Calculated properties

α-cristobalite SiO₂(101) surface with 4.9 single silanol groups/nm², reaction B-O-H* + Sn(NMe2)4 → B-O-Sn(NMe2)3* + HNMe2 (next cycle's ligand exchange; following O-H* + BCl3 → O-BCl2* + HCl and then O-BCl2* + H2O → O-BCl(OH)* + HCl and then O-BCl(OH)* + H2O → O-B(OH)2* + HCl; the grafted B is bonded to one O of the surface), simulation cell of area 1.63 nm² / rev-vdW-DF2//r²SCAN+rVV10 (remark: not checked against measurements) / reactant adsorption energy (negative if bound) -1.46 eV / overall reaction energy ΔE (isolated reactants → isolated products) -0.71 eV / reaction energy ΔE at the best site sampled, with reactants and products at infinite separation -1.10 eV / energy of reaction with all products still adsorbed, relative to the isolated reactants -2.15 eV / E_des of the gas-phase product 1.44 eV